Simulation summary

Compound	Space group	Theory	Surface energy [J/m^2]
(201)-oriented BiAsSe surface	Pnma, #62	r²SCAN+rVV10	0.48